DFT results

A15-type V₃Ge, -1.5% [001] uniaxial strain / r²SCAN / lowest optical phonon at the zone centre (negative if imaginary) 110.5 cm⁻¹
YZn3Ga4 (space group P4/mmm) / HSE / volume 18.4 Å³ per atom
tetragonal InGaSb₂ (space group P4̄m2, tetragonal), SL with (m, n) = (2, 2) / r²SCAN / density 5.563 g/cm³ / mean distance to the nearest neighbour 2.732 Å / lattice constant a 4.490 Å / lattice constant c 12.68 Å / mean distance from In to its 4 nearest neighbours 2.811 Å / mean distance from Ga to its 4 nearest neighbours 2.688 Å
LaH2I (space group P-3m1) / PET-MAD-S 1.6+D3(BJ) (machine-learned potential) / shear modulus (Hill average) 18.98 GPa / Young's modulus (Hill average) 47.15 GPa / elastic constant C11 96.68 GPa / elastic constant C12 25.56 GPa / elastic constant C13 6.40 GPa / elastic constant C33 38.64 GPa
LuAuO2 (space group P63/mmc) / GGA-PBEsol / volume 15.4 Å³ per atom
orthorhombic Hf₃TiC₄ (space group Cmmm, orthorhombic) / DFT-LDA / volume 11.5 Å³ per atom
Sr2Au (space group Pnnm) / GGA-PBEsol / bulk modulus 23 GPa
GaAl6BN8 (space group P-4m2), +1% biaxial strain in the (001) plane / r²SCAN / energy relative to the unstrained cell 1.881 meV/atom / mean in-plane stress, positive in tension 3.202 GPa
Ag2CdSiSSe3 (space group Cm), +2% biaxial strain in the (001) plane, other dimensions held / HSE / mean distance to the nearest neighbour 2.382 Å / shortest distance from Ag to its first shell of neighbours 2.587 Å / longest distance from Ag to its first shell of neighbours 2.705 Å
AuInSn2 (space group P4mm) / MACE-MPA-0 (machine-learned potential) / volume 24.7 Å³ per atom
rhombohedral BaSeSO₆ (space group R3, rhombohedral) / optB86b-vdW (remark: doubtful: it includes the strain energy of another functional's geometry) / energy of formation -1.54 eV per atom
orthorhombic HfSi₂GeO₈ (space group Immm, orthorhombic) / GGA-PBEsol (remark: without LO-TO splitting) / top optical phonon 910 cm⁻¹